## B2 AlRu (space group Pm3̄m), Ti_{Ru}, 1 in 16
r2SCAN results
substitution energy E_sub: -0.1 eV

## Al₅Sb₃Se₃ (space group Pmm2)
HISS results
calculated maximum bandgap in the neighbourhood of the Fermi energy: 1.743 eV
calculated highest occupied to lowest unoccupied eigenvalue gap: 1.743 eV

## Zr2Cu2GeSiP2 (space group P-4m2), W substituting for Zr, 1 in 8
TM results
DOS within ~0.4 eV of E_F: 0.283 states/eV per atom

## Nb₅TaAsP₅ (space group P1), Pᵢ×, 48-atom cell, from the pure elements
HSE06 results
remark: doubtful
E_form: 3.5 eV

## Nb₂TiZr₃Sc₂C₈ (space group C2/m)
HSE06 results
DOS within ~0.4 eV of E_F: 0.129 states/eV per atom
ΔH_mix relative to ScZr₂NbC₄ (Imma) and ScTi₂NbC₄ (Imma): 17.41 meV per atom

## Al₂TaHf₃C₂ (space group P3m1), Y_{Hf} (site 2 of 3), 1 in 12
PET-MAD-S 1.6 (machine-learned potential) results
substitution energy E_sub: 1.2 eV

## Pd₂V (space group C2/m)
optPBE-vdW results
calculated VBM–CBM gap: 0.0 eV

## CaCu2Ge (space group P63/mmc)
r2SCAN results
mean atomic volume: 18 Å^3/atom

## Sn4GeSi7 (space group Cm), neutral Si vacancy (site 2 of 7), 36-atom cell, from the pure elements
vdW-DF-cx results
remark: doubtful: it includes the strain energy of another functional's geometry
E_form: 1.0 eV

## Ti3Nb2Al2C3 (space group R-3m), neutral Ti-on-Al antisite, 40-atom cell
WC results
DOS within ~0.4 eV of E_F: 0.437 states/eV per atom

## GdLa2O3 (space group P-3m1)
PBEsol results
DOS within ~0.2 eV of E_F: 0.499 states/eV per atom
spin polarisation near the Fermi level: -23.23 %
modulus of rigidity (Hill average): 77.25 GPa
aggregate Young's modulus Y (VRH): 196.2 GPa
elastic modulus C11: 239.7 GPa
elastic modulus C12: 76.90 GPa

## Ni₂La₂GeAs (space group P6̄m2), Ce_{La}, 1 in 8
HSE06 results
DOS within ~0.4 eV of E_F: 0.414 states/eV per atom